Calculated properties

crystal & symmetry & case & method & remark & result \\
\hline
BaPbZr$_2$O$_6$ & Pmm2 & uniaxially strained by -1.2% along [100] & DFT (LDA) & - & computed VBM–CBM gap 3.23 eV \\
ScLiF$_4$ & R$\bar{3}$m & - & PET-MAD-S 1.6+D3(BJ) (machine-learned potential) & without LO-TO splitting & highest phonon wavenumber at q = 0 (without LO–TO splitting) 508 cm-1 \\
ordered Hf$_{0.4}$Ti$_{0.6}$N & I4/mmm & - & DFT-PBEsol & - & a 3.076 Å; cell length c 21.64 Å; calculated density 9.253 g/cm³; average nearest-neighbor distance 2.099 Å; shortest Ti–neighbor distance in the first coordination shell 2.035 Å; maximum first-shell bond length around titanium 2.244 Å \\
MoSiC$_2$ & P3m1 & (11$\bar{2}$0)-plane biaxial strain: +4.5% & PET-MAD-S 1.6 (machine-learned potential) & - & volume 12.3 Å³ per atom \\